With PET-MAD-S 1.6 (machine-learned potential), we obtain for CsInS2 in R-3m (remark: without LO-TO splitting) a highest phonon wavenumber at q = 0 (without LO–TO splitting) of 279 cm^-1.